SrNiO$_3$ (space group No. 165) by a learned potential, on slabs that it relaxed and DFT didn't -> weighted surface energy ⟨γ⟩ from the Wulff construction (slabs optimised with an ML potential, not with DFT) 1.09 J m-2, fractional contribution of the dominant facet family to the Wulff surface area, using MLFF-relaxed rather than DFT-relaxed slabs 67 %, flatness of the Wulff polyhedron based on surface slabs relaxed only with a machine-learned force field 1, Wulff shape elongation (MLIP-relaxed slabs, no DFT relaxation) 2.28, sphericity Ψ of the Wulff construction from slabs optimized with a machine-learned interatomic potential and not with DFT 0.86
CsCuTe (space group No. 198) by a learned potential, on slabs that it relaxed and DFT didn't -> weighted surface energy ⟨γ⟩ from the Wulff construction (slabs optimised with an ML potential, not with DFT) 0.27 J m-2, fractional contribution of the dominant facet family to the Wulff surface area, using MLFF-relaxed rather than DFT-relaxed slabs 59 %, flatness of the Wulff polyhedron based on surface slabs relaxed only with a machine-learned force field 1, Wulff shape elongation (MLIP-relaxed slabs, no DFT relaxation) 1, sphericity Ψ of the Wulff construction from slabs optimized with a machine-learned interatomic potential and not with DFT 0.95
Li$_2$Co$_{12}$Ni$_7$ (space group No. 156) by a learned potential, on slabs that it relaxed and DFT didn't -> weighted surface energy ⟨γ⟩ from the Wulff construction (slabs optimised with an ML potential, not with DFT) 1.57 J m-2, fractional contribution of the dominant facet family to the Wulff surface area, using MLFF-relaxed rather than DFT-relaxed slabs 52 %, flatness of the Wulff polyhedron based on surface slabs relaxed only with a machine-learned force field 2.19, Wulff shape elongation (MLIP-relaxed slabs, no DFT relaxation) 1, sphericity Ψ of the Wulff construction from slabs optimized with a machine-learned interatomic potential and not with DFT 0.79
InAlSe3 (space group P61) by a learned potential, on slabs that it relaxed and DFT didn't -> weighted surface energy ⟨γ⟩ from the Wulff construction (slabs optimised with an ML potential, not with DFT) 0.57 J m-2, fractional contribution of the dominant facet family to the Wulff surface area, using MLFF-relaxed rather than DFT-relaxed slabs 32 %, flatness of the Wulff polyhedron based on surface slabs relaxed only with a machine-learned force field 1, Wulff shape elongation (MLIP-relaxed slabs, no DFT relaxation) 1.27, sphericity Ψ of the Wulff construction from slabs optimized with a machine-learned interatomic potential and not with DFT 0.96
NaLiSr$_4$Co$_{16}$Al$_{12}$Si$_4$ (space group No. 123) by a learned potential, on slabs that it relaxed and DFT didn't -> weighted surface energy ⟨γ⟩ from the Wulff construction (slabs optimised with an ML potential, not with DFT) 0.77 J m-2, fractional contribution of the dominant facet family to the Wulff surface area, using MLFF-relaxed rather than DFT-relaxed slabs 71 %, flatness of the Wulff polyhedron based on surface slabs relaxed only with a machine-learned force field 4.81, Wulff shape elongation (MLIP-relaxed slabs, no DFT relaxation) 1, sphericity Ψ of the Wulff construction from slabs optimized with a machine-learned interatomic potential and not with DFT 0.63
Ti$_2$WRe (space group No. 225), face: (1 0 0) by a learned potential, on slabs that it relaxed and DFT didn't -> weighted surface energy ⟨γ⟩ from the Wulff construction (slabs optimised with an ML potential, not with DFT) 2.94 J m-2, fractional contribution of the dominant facet family to the Wulff surface area, using MLFF-relaxed rather than DFT-relaxed slabs 62 %, flatness of the Wulff polyhedron based on surface slabs relaxed only with a machine-learned force field 1, Wulff shape elongation (MLIP-relaxed slabs, no DFT relaxation) 1, sphericity Ψ of the Wulff construction from slabs optimized with a machine-learned interatomic potential and not with DFT 0.98, Wulff area fraction of {100} from slabs relaxed with a machine-learned potential and not with DFT 2 %
Ba$_4$Ti$_2$O$_7$(O$_2$) (space group No. 129) by a learned potential, on slabs that it relaxed and DFT didn't -> weighted surface energy ⟨γ⟩ from the Wulff construction (slabs optimised with an ML potential, not with DFT) 0.70 J m-2, fractional contribution of the dominant facet family to the Wulff surface area, using MLFF-relaxed rather than DFT-relaxed slabs 54 %, flatness of the Wulff polyhedron based on surface slabs relaxed only with a machine-learned force field 2.17, Wulff shape elongation (MLIP-relaxed slabs, no DFT relaxation) 1, sphericity Ψ of the Wulff construction from slabs optimized with a machine-learned interatomic potential and not with DFT 0.79
AgPdTe$_4$ (space group No. 164) by a learned potential, on slabs that it relaxed and DFT didn't -> weighted surface energy ⟨γ⟩ from the Wulff construction (slabs optimised with an ML potential, not with DFT) 0.45 J m-2, fractional contribution of the dominant facet family to the Wulff surface area, using MLFF-relaxed rather than DFT-relaxed slabs 40 %, flatness of the Wulff polyhedron based on surface slabs relaxed only with a machine-learned force field 1.05, Wulff shape elongation (MLIP-relaxed slabs, no DFT relaxation) 1, sphericity Ψ of the Wulff construction from slabs optimized with a machine-learned interatomic potential and not with DFT 0.92